DFT results

At the PBE level, MnSe (manganese(II) selenide) [R-3m] (biaxially strained by -1% in the (0001) plane) shows a net moment of 0.00 μB per atom.
At the MACE-MPA-0 (machine-learned potential) level, Bi2SnTe4 [I-4m2] ([001] axis strained uniaxially by -0.5%) shows an energy relative to the unstrained cell of 0.204 meV/atom and a uniaxial stress, positive in tension of -0.370 GPa.
At the PBE level, Sc2SnO5 [Pnma] shows a calculated band gap of 3.03 eV.
According to PBE, a sheet of As4SSe5 has a calculated smallest direct gap of 1.123 eV.
According to MACE-MPA-0 (machine-learned potential), CoNi3Si4 [Pm] (+4.5% shear strain between [100] and [010]) has an energy relative to the unstrained cell of 9.773 meV/atom and a shear stress of 5.807 GPa.
At the PBE level, BiKO6Zr2 [Pmm2] (external pressure of 7.5 GPa) shows a calculated smallest direct gap of 3.833 eV.
At the PBEsol level, AuLuSn [P63mc] (external pressure of 6 GPa) shows a lattice constant a of 4.536 Å, a lattice constant c of 7.009 Å, a density of 13.05 g/cm³, a mean distance to the nearest neighbour of 2.770 Å, a shortest distance from Sn to its first shell of neighbours of 2.707 Å and a longest distance from Sn to its first shell of neighbours of 3.250 Å.
At the PBEsol level, Cd3ZnS4 [Cm] (-1.2% uniaxial strain along [100]) shows a mean electron mass of 0.13 electron masses.
According to HSE03, KTi2TaO6 [P4mm] (at 10 GPa) (remark: not the ground state) has a calculated band gap of 0.00 eV.
At the r2SCAN level, stannite CCdTS [I-42m] (at the lattice parameters of Cu2ZnSnS4) shows a calculated smallest direct gap of 0.489 eV. In the lab, unstrained Cu2CdSnS4 (tetragonal, I-42m) shows a band gap of 1.38 eV.
According to PBE, CCrNNb [P3m1] (at the lattice parameters of NbMoCN) (remark: doubtful) has a mean distance to the nearest neighbour of 2.166 Å and a mean distance from the Cr site to its 6 nearest neighbours of 2.154 Å.
At the PBE level, KGdCr2O6 [P4/mmm] (on the lattice of KGdMo2O6) (remark: doubtful) shows a spin polarisation near the Fermi level of 100 %.